{"compound": "Ru(acac)(CO)2 adsorbed on Al-terminated RuAl(100)", "system": "acac: acetylacetonate", "method": "rev-vdW-DF2", "shortest Ru-Al distance (adsorbate Ru, surface Al) [Å]": 2.55, "shortest adsorbate-surface Ru-Ru bond length [Å]": 3.03, "shortest O-Al distance (adsorbate O, surface Al) [Å]": 1.79, "longest intra-adsorbate Ru-C bond length [Å]": 2.25, "maximum C-C bond length within the adsorbate [Å]": 1.52, "Ru–O bond distance in the adsorbate [Å]": 2.30}